| formula | space group | functional | result |
|---|---|---|---|
| U₂O(PO₄)₂ | Cmce | r2SCAN+U | ω_max 1245 cm⁻¹; mean phonon frequency 436 cm⁻¹; Θ_D from the first moment of the phonon DOS 836 K; widest gap in the phonon density of states 170 cm⁻¹; ZPE 81.0 meV per atom; isochoric specific heat capacity (298 K) 0.331 J/(g K) |
| Tl₂VBr₂Cl₄ | C2/m | r2SCAN+U+rVV10 | ω_max 371 cm⁻¹; zone-center wavenumber ν_LO of the highest longitudinal mode 371 cm⁻¹; mean phonon frequency 130 cm⁻¹; Θ_D from the first moment of the phonon DOS 249 K; widest gap in the phonon density of states 23 cm⁻¹; ZPE 24.2 meV per atom |